Computed values

crystal, symmetry, case, theory, remark, result
Chevrel-phase YMo6S8, R-3, -, DFT (r2SCAN), -, average volume per atom 18.2 Å3/atom
"crystal of WSe₂ with niobium doping of 10^19.6 per cm³, thermally annealed at 425 °C following 900 °C growth at anion share 0.3 under hydrogen at 10^−3.5 bar", -, -, HSE06 defect energies with mass action, an upper limit, log₁₀(compensating charge density/cm⁻³) 12
NpOBr, P4/nmm, -, DFT (r2SCAN), -, magnetization M 0.00 μB/atom
"Rh/Ir(111) (ε = −0.3%, T = 100 °C, p = 100 Pa)", -, -, our DFT code (PBE), counted from water less hydrogen, O adsorbate energy 0.70 eV
LaOs₂Si₂, "I4/mmm, no. 139", "(001) surface, different surface termination", DFT (r2SCAN), -, surface energy per unit area 1.51 J/m2
Pt/Co₃/Pd₁/Ag₁ stack under −2% strain, -, -, Quantum ESPRESSO (ultrasoft), -, work function Φ 4.71 eV; ideal work of separation of the cap layer 4.12 J/m2
AcPdBi, "P6₃/mmc, no. 194", (101̄2) surface, DFT (r2SCAN), -, work function 3.14 eV
ZrRhAs, "F4̄3m, no. 216", hydrogen interstitial, "r2SCAN+rVV10, against HSE06's band edges", -, "donor depth below Ec 0.89 eV; acceptor transition level relative to the valence band maximum 0.85 eV; deepest defect transition level, from the nearer of the VBM and CBM 0.85 eV"
YSc₄CO₄, "I4/m, no. 87", -, DFT (r2SCAN), -, density 4.77 g/cm3; ΔE vs. competing phases 78 meV atom⁻¹; E_coh 6.65 eV/atom; density of states at the Fermi level 0.33 per eV per atom
indium tellurate, "P321, no. 150", -, "a learned potential, on slabs that it relaxed and DFT didn't", -, "area-weighted surface energy of the Wulff shape (MLIP-relaxed slabs, no DFT relaxation) 1.54 J/m2; percentage area of the dominant form in the equilibrium habit, from slabs optimised with a machine-learned interatomic potential and not DFT 37 %; flatness of the Wulff polyhedron based on surface slabs relaxed only with a machine-learned force field 1.05; elongation of the Wulff polyhedron based on surface slabs relaxed by a machine-learned force field instead of DFT 1; equilibrium morphology sphericity (slabs optimised by ML potential, not by DFT) 0.95"
Tb₂ThNi₂, "C2/m, no. 12", hydrogen interstitial, DFT (r2SCAN), 4f moments left out, binding energy (BE) of one additional H atom 0.81 eV; relaxation volume of one H interstitial 5.4 Å³; net cell magnetic moment change ΔM for one added H atom 0.59 μB
CsLiH2, Fd-3m, -, hybrid DFT (HSE06), -, calculated direct band gap 4.61 eV